formula; space group; case; method; net atomic charge of As from Bader analysis, defect charge state +3 [e]; net atomic charge of As from Bader analysis, defect charge state +1 [e]; net atomic charge of As from Bader analysis, defect charge state -1 [e]
Bi3SbTe6; R-3m, no. 166; arsenic interstitial (As_i), atomically ordered alloy; r2SCAN+rVV10; 0.27; 0.01; -0.32